First-principles data

[DFT (PBEsol)] Pb4SSeTe2 (No. 139) (remark: doubtful: the cell and its end members may not have kept one structure): energy of mixing from Pb4STe3 and Pb4SSe3 in the P4/mmm structure = 10.46 meV/atom
[MACE-MPA-0 (machine-learned potential)] Pb4SSe2Te (No. 123): energy of mixing from Pb4STe3 and Pb4SSe3 in the P4/mmm structure = 9.300 meV/atom
[r2SCANh] Pb8S2Se5Te (No. 139) (remark: doubtful: it includes the strain energy of another functional's geometry): energy of mixing from Pb4STe3 and Pb4SSe3 in the P4/mmm structure = 5.885 meV/atom